DFT results

| Formula | Case | Theory | Remark | Result |
|---|---|---|---|---|
| (101) surface of α-cristobalite SiO2 bearing 2.4 trimethylsiloxy and 2.4 OH groups per square nanometer | O atom (in C5H2F6O2; bonded to H and C; donating an H bond to O) of reacted hexafluoroacetylacetone (enol) (turned into C6H5F6O2 (with CH3 from the slab, on Si)), coverage 0.61 × 10¹⁴ cm⁻² | PBEsol ΔSCF on r²SCAN+rVV10 geometries | its lab check passed, but had no case like this; one of several forms of this termination; other products may be lower | BE(O 1s) relative to E_vac of the surface prior to adsorption (single-line experimental calibration) 538.22 eV; binding energy offset of the oxygen 1s photoemission peak from the substrate's own peak 1.00 eV |
| fluorinated anatase TiO2(001), with 4.7 terminal F per nm² | surface O atom (bonded to 2 Ti; 0.9 Å below the surface's top heavy atom; one of 6 alike) | HSE06 ΔSCF on r²SCAN+rVV10 geometries | its lab check passed, but had no case like this; the real surface's full reconstruction is left out | O 1s CEBE (vs. vacuum, calibrated to one measured line) 536.84 eV; binding energy offset of the oxygen 1s photoemission peak from the substrate's own peak 0.09 eV |
| clean Ru(0001) | O atom (bonded to Ru, and to 2 Ru of the surface; one of 2 alike) of intact adsorbed RuO4, coverage 0.99 × 10¹⁴ cm⁻² | PBEsol ΔSCF on r²SCAN+rVV10 geometries | its lab check passed, but had no case like this; partly dissociated, with a bond stretched by over 18%; at best metastable, as a reacted form is lower | oxygen 1s electron binding energy below the Fermi level after calibration against a single experimental peak 529.98 eV |
| non-crystalline HfO2 carrying 6.7 OH per nm² of surface | surface O atom (bonded to 2 H and Hf; donating an H bond to O; 0.1 Å below the adsorbate-free surface's top heavy atom) beside reacted HCl (split into Cl (on Hf) and H (on O)), coverage 0.84 × 10¹⁴ cm⁻² | HSE06 ΔSCF on r²SCAN+rVV10 geometries | its lab check passed, but had no case like this; one small patch, and a learned potential made the glass; other products may be lower | BE(O 1s) relative to E_vac of the surface prior to adsorption (single-line experimental calibration) 537.83 eV; binding energy offset of the oxygen 1s photoemission peak from the substrate's own peak 3.48 eV |
| clean α-Al2O3(0001) slab | surface O atom (bonded to Al, and to Hf of the adsorbate; 2.1 Å above the adsorbate-free surface's top heavy atom) beside the adsorbed product of the step HfCl3* → HfCl2* + Cl* (earlier: HfCl4 dissociates at its bond to Cl), coverage 0.73 × 10¹⁴ cm⁻² | r²SCAN ΔSCF on r²SCAN+rVV10 geometries | its lab check passed, but had no case like this; the product may have lower forms | BE(O 1s) relative to E_vac of the surface prior to adsorption (single-line experimental calibration) 535.63 eV; binding energy offset of the oxygen 1s photoemission peak from the substrate's own peak 0.29 eV; O 1s CLS in the initial-state approximation, relative to the substrate peak 0.55 eV; screening component of the substrate-referenced oxygen 1s binding-energy shift -0.26 eV |
| Y2O3(111) (bixbyite, hydroxylated, bridging OH: 3.1 nm⁻²) | surface O atom (bonded to 3 Y, and to Si of the adsorbate; level with the adsorbate-free surface's top heavy atom) beside the adsorbed product of the step O-H* + SiMe3(NMe2) → O-SiMe3* + HNMe2, coverage 0.52 × 10¹⁴ cm⁻² | r²SCAN ΔSCF on r²SCAN+rVV10 geometries | its lab check passed, but had no case like this; the product may have lower forms | BE(O 1s) relative to E_vac of the surface prior to adsorption (single-line experimental calibration) 534.46 eV; binding energy offset of the oxygen 1s photoemission peak from the substrate's own peak 1.56 eV; O 1s CLS in the initial-state approximation, relative to the substrate peak 0.82 eV; screening component of the substrate-referenced oxygen 1s binding-energy shift 0.74 eV |
| Ir(111) with one fcc-bound O atom per four top-layer Ir atoms (2×2 periodicity) | surface O atom (bonded to Ir, and to C of the adsorbate; 0.8 Å above the adsorbate-free surface's top heavy atom) beside reacted pyridine (split into C5H4N (on Ir and O) and H (on Ir)), coverage 0.98 × 10¹⁴ cm⁻² | PBEsol ΔSCF on r²SCAN+rVV10 geometries | its lab check passed, but had no case like this; other products may be lower | oxygen 1s electron binding energy below the Fermi level after calibration against a single experimental peak 530.94 eV |
| amorphous InGaZnO4 with 6.9 OH per nm² | surface O atom (bonded to H and Zn, and to Si of the adsorbate; donating an H bond to Cl; 0.4 Å above the adsorbate-free surface's top heavy atom) beside reacted SiMe3Cl (split into C3H9Si (on O) and Cl (on In)), coverage 0.86 per nm² | PBEsol ΔSCF on r²SCAN+rVV10 geometries | its lab check passed, but had no case like this; one small patch, and a learned potential made the glass; the surface is metastable, as it has a lower form; other products may be lower | BE(O 1s) relative to E_vac of the surface prior to adsorption (single-line experimental calibration) 537.51 eV; binding energy offset of the oxygen 1s photoemission peak from the substrate's own peak 2.87 eV |
| Si(100)-(2×1):H with H–Si–Si–H dimers | O atom (in C5H13AlO; bonded to C and Al, and to Si of the surface) of reacted AlMe2(OiPr) (inserted into a surface Si-Si bond), coverage 0.85 × 10¹⁴ cm⁻² | PBEsol ΔSCF on r²SCAN+rVV10 geometries | its lab check passed, but had no case like this; other products may be lower | BE(O 1s) relative to E_vac of the surface prior to adsorption (single-line experimental calibration) 537.66 eV |
| (0001)-oriented 4H-SiC with a single OH attached to every outermost silicon atom | O atom (in ClMoO2; bonded to Mo; accepting an H bond from O; one of 2 alike) of the adsorbed product of the step O-H* + MoO2Cl2 → O-MoO2Cl* + HCl, coverage 1.02 × 10¹⁴ cm⁻² | HSE06 ΔSCF on r²SCAN+rVV10 geometries | its lab check passed, but had no case like this; an idealized termination; the product may have lower forms; less sure, as electrons probably drifted into a level that the hole pulls down | BE(O 1s) relative to E_vac of the surface prior to adsorption (single-line experimental calibration) 535.44 eV |
| Al2O3 on the As-terminated (001) face of GaAs | mean line of the regular O atoms inside the amorphous Al2O3 in a stack | r²SCAN ΔSCF on HSE06 geometries | one small model of the interface | O 1s core-level binding energy with respect to the valence band maximum of GaAs, calibrated against one experimental line 532.41 eV |
| gaseous tetrachlorooxomolybdenum (MoOCl4) | O atom (bonded to Mo), isolated molecular species | RPBE ΔSCF on r²SCAN+rVV10 geometries | its lab check passed, but lacked some of these elements | O 1s CEBE (vs. vacuum, calibrated to one measured line) 538.92 eV; ΔBE(O 1s) vs. gas-phase H2O (reference O bonded to 2 H) -0.98 eV |
| bare Cu2O(111) surface | surface O atom (bonded to 4 Cu; 1.1 Å below the surface's top heavy atom; one of 4 alike) | PBEsol ΔSCF on r²SCAN+rVV10 geometries | its lab check passed, but had no case like this; another termination may be more stable; the surface is metastable, as it has a lower form | O 1s CEBE (vs. vacuum, calibrated to one measured line) 536.41 eV; binding energy offset of the oxygen 1s photoemission peak from the substrate's own peak 0.40 eV |
| bare Co(0001) | O atom (in C5O5W; bonded to C; one of 3 alike) of reacted W(CO)6 (split into C5O5W (on Co) and CO (on Co)), coverage 1.19 per nm² | PBEsol ΔSCF on r²SCAN+rVV10 geometries | its lab check passed, but had no case like this; other products may be lower | oxygen 1s electron binding energy below the Fermi level after calibration against a single experimental peak 532.13 eV |
| hydroxylated monoclinic ZrO2(-111) surface (4.5 bridging OH/nm²) | O atom (in CH3O3S; bonded to S, and to Zr of the surface; one of 3 alike) of the adsorbed product of the step OH* + MeSO3H → O3SMe* + H2O, coverage 0.75 × 10¹⁴ cm⁻² | PBEsol ΔSCF on r²SCAN+rVV10 geometries | its lab check passed, but had no case like this; the product may have lower forms | BE(O 1s) relative to E_vac of the surface prior to adsorption (single-line experimental calibration) 537.14 eV; binding energy offset of the oxygen 1s photoemission peak from the substrate's own peak 2.31 eV |